Simulation summary

[r2SCAN] In3Cu2 [#164]: H2O adsorption energy (r2SCAN) = -0.41 eV, r2SCAN adsorption energy difference (H2O minus NH3) = 0.24 eV
[r2SCAN] dinickel boride (Ni2B) [#140], (211) surface plane, slab: large: H2O adsorption energy (r2SCAN) = -0.69 eV, NH3 adsorption energy (r2SCAN) = -1.17 eV, r2SCAN adsorption energy difference (H2O minus NH3) = 0.48 eV
[r2SCAN] ordered IrGe0.5Si0.5 [#31], (101) surface plane, slab: large: H2O adsorption energy (r2SCAN) = -0.67 eV, NH3 adsorption energy (r2SCAN) = -1.15 eV, r2SCAN adsorption energy difference (H2O minus NH3) = 0.48 eV
[r2SCAN] CuIr2B [#194], (0001) surface plane, slab: large: H2O adsorption energy (r2SCAN) = -0.58 eV, NH3 adsorption energy (r2SCAN) = -1.23 eV
[r2SCAN] Ir3Os [#194], slab: large: H2O adsorption energy (r2SCAN) = -0.60 eV
[r2SCAN] PtNi2 [#63], (131) surface plane: H2O adsorption energy (r2SCAN) = -0.58 eV, NH3 adsorption energy (r2SCAN) = -0.97 eV, r2SCAN adsorption energy difference (H2O minus NH3) = 0.39 eV
[r2SCAN] Pt2IrMo [#139], (112) surface plane: H2O adsorption energy (r2SCAN) = -0.90 eV, NH3 adsorption energy (r2SCAN) = -1.30 eV, r2SCAN adsorption energy difference (H2O minus NH3) = 0.40 eV